Simulation summary

orthorhombic N3 Nb1 Ti1 Zr1 (space group Imm2), (010) surface plane, 8.8 Å film by rev-vdW-DF2 (remark: doubtful: it includes the strain energy of another functional's geometry) => surface energy 1.62 J/m2
orthorhombic Co1 Mn2 Ni1 P2 (space group Pmn2₁), (100) surface plane, 6.8 Å film by DFT-PBEsol => surface energy 2.31 J/m2
trigonal As2 O6 Sr1 (space group P3̄1m), (112̄0) surface plane, 4.9 Å film by DFT-PBEsol => surface energy 0.73 J/m2
ScAlO3 (space group R3c), (11-20) surface, 7.7 Å film by rigid-ion Morse (force field) => surface energy 2.14 J/m2
trigonal As3 B1 Ga1 In1 (space group P3m1), (112̄0) surface plane, 5.8 Å film by DFT-PBEsol => surface energy 0.34 J/m2
orthorhombic iron ditelluride, (001) surface plane, 11.5 Å film by MACE-MPA-0 (machine-learned potential) => surface energy 0.83 J/m2
trigonal Co1 Ni1 Pt1 (space group P3m1), (112̄0) surface plane, 3.9 Å film by PET-OMat-S (machine-learned potential) => surface energy 2.19 J/m2
Cd4SSeTe2 (space group R3m), (11-20) surface, 11.0 Å film by DFT-PBEsol => surface energy 0.25 J/m2
SiO2 (space group Pna21), (010) surface, 10.7 Å film by PET-OMAD-S (machine-learned potential) => surface energy 1.99 J/m2 [observed: SiO2 (phase not stated): mean surface energy = 0.287 J/m² (surface free energy in vacuo)]
trigonal Mo1 N2 W1 (space group P3m1), (112̄0) surface plane, 4.4 Å film by PET-OMAD-S (machine-learned potential) => surface energy 1.63 J/m2
monoclinic caustic soda (space group P2₁/m), (010) surface plane, 8.4 Å film by DFT-PBEsol => surface energy 0.42 J/m2
orthorhombic As3 Ga2 In1 (space group Imm2), (010) surface plane, 6.1 Å film by SevenNet-0+D3(BJ) (machine-learned potential) => surface energy 0.73 J/m2
tetragonal Al1 Ru1 Ti2 (space group P4/mmm), (110) surface plane, 6.6 Å film by DFT-PBEsol => surface energy 2.05 J/m2
rhombohedral Cd1 Mg1 Se2 (space group R3m), (112̄0) surface plane, 8.5 Å film by MACE-MPA-0+D3(BJ) (machine-learned potential) => surface energy 0.53 J/m2
cubic Cs2 F6 Fe1 Na1 (space group Fm3̄m), (110) surface plane, 12.3 Å film by LDA+U (remark: doubtful: it includes the strain energy of another functional's geometry) => surface energy 0.57 J/m2
SnCd2F6 (space group I4/mmm), (100) surface, 5.9 Å film by SevenNet-l3i5 (machine-learned potential) => surface energy 0.37 J/m2
wurtzite indium monoantimonide, (101̄0) surface plane, 12.0 Å film by DFT-PBEsol => surface energy 0.38 J/m2
orthorhombic platinum monosilicide, (010) surface plane, 5.4 Å film by DFT (LDA) (remark: doubtful: it includes the strain energy of another functional's geometry) => surface energy 1.95 J/m2
tetragonal Cd1 Se5 Zn4 (space group I4̄m2), (100) surface plane, 8.2 Å film by Stillinger-Weber (force field) => surface energy 0.90 J/m2
trigonal Al1 As3 B1 Ga1 (space group P3m1), (112̄0) surface plane, 9.6 Å film by DFT-r2SCAN => surface energy 0.59 J/m2
trigonal disilver monofluoride (space group P3̄m1), (101̄0) surface plane, 7.5 Å film by DFT (LDA) => surface energy 0.95 J/m2
beta-iron monoboride, (001) surface plane, 4.0 Å film by DFT-PBEsol => surface energy 3.18 J/m2
rhombohedral Co1 O1 Pd1 Se1 (space group R3m), (112̄0) surface plane, 9.5 Å film by DFT (LDA) (remark: doubtful: it includes the strain energy of another functional's geometry) => surface energy 0.50 J/m2
fluorite-type CoSi2 (space group Fm-3m), (111) surface, 12.4 Å film by DFT-PBEsol (remark: doubtful: it includes the strain energy of another functional's geometry) => surface energy 1.74 J/m2
orthorhombic Sr2Si (space group Pnma), (010) surface, 5.2 Å film by PBE+D3(BJ) => surface energy 0.75 J/m2
CuPt-ordered InGaSb2 (space group R3m), (11-20) surface, 4.5 Å film by PBE+D4 (remark: doubtful: it includes the strain energy of another functional's geometry) => surface energy 0.50 J/m2
orthorhombic Cu1 Ni1 Zn2 (space group Pmmm), (110) surface plane, 8.3 Å film by DFT-r2SCAN (remark: doubtful: it includes the strain energy of another functional's geometry) => surface energy 1.39 J/m2
orthorhombic Ge1 Ir1 Nb1 (space group Pnma), (010) surface plane, 3.9 Å film by DFT-PBE => surface energy 1.82 J/m2
tetragonal rutile vanadium(IV) oxide, (001) surface plane, 5.6 Å film by DFT-PBEsol => surface energy 1.25 J/m2
orthorhombic O4 Ta1 W1 (space group Cmmm), (010) surface plane, 7.1 Å film by DFT (LDA) (remark: doubtful: it includes the strain energy of another functional's geometry) => surface energy 1.63 J/m2
K4PtPd (space group R-3m), (11-20) surface, 10.7 Å film by DFT-PBEsol => surface energy 0.24 J/m2
rhombohedral N2 Ru1 Zr1 (space group R3̄m), (112̄0) surface plane, 6.6 Å film by DFT-PBE => surface energy 2.56 J/m2